Calculated properties

At the rev-vdW-DF2 level, the band of the bend of SiH bonded to three Si (4 modes per cell) at the reacting site before the step Si-H* + HfBr4 → Si-HfBr3* + HBr on dimerized Si(100) slab (2×1 reconstruction, one terminal H per dimer atom) (1.2 nm² cell) (remark: not checked against measurements) shows a surface-normal component of the infrared intensity per cell of 0.4 km/mol.
According to PBEsol, the band of the O-H stretch of OH bonded to Hf and Si (one mode per cell) at the reacting site before the step Hf-O-H* + HfCl4 → Hf-O-HfCl3* + HCl (earlier: HfCl4 binds at O-H and loses Cl as HCl, then H2O replaces the grafted group's Cl with OH, releasing HCl (three times)) on α-cristobalite SiO2(101) surface with 4.9 single silanol groups per nm² (1.6 nm² cell) (remark: not checked against measurements) has a surface-normal component of the infrared intensity per cell of 23 km/mol.